compound & space group & method & mean distance from As to its 7 nearest neighbours [Å] \\
\hline
Ca2ZnCdAs2 & P2/m & HSE & 2.876 \\